Crystal  Space group  Case  Theory  Remark  Substitution energy [eV]
2H-tantalum disulphide  -  Mo substituting for Ta, 1 out of 8  DFT (r2SCAN)  doubtful: it includes the strain energy of another functional's geometry  0.7
N3Ti5V  #65  S substituting for N (site 4 of 4), 1 out of 12  DFT (r2SCAN)  -  2.5